Simulation summary

[r2SCAN+D3(BJ)-ATM] Hf3N4Ta in Pmm2, [100] axis strained uniaxially by +0.75%: density of states within about 0.2 eV of the Fermi energy = 0.306 states/eV per atom, E(ε) − E(0) = 1.025 meV per atom, tension-positive uniaxial stress = 3.866 GPa
[HSE06 hybrid DFT] CdHgSe3Zn in Cc: computed bandgap = 1.09 eV
[r2SCAN meta-GGA] Ge2HfO8Pb in P2/m: atomic volume = 11.3 Å³/atom
[DFT-LDA] Ge5O12Si in P1 (remark: doubtful: it includes the strain energy of another functional's geometry): E_mix (ref. SiO2 and GeO2, both C2/c) = 7.066 meV per atom